Calculated properties

According to DFT (r2SCAN), Y₃₁TcAg₃₂ in Im3̄m has a formation energy of -0.3 eV/atom.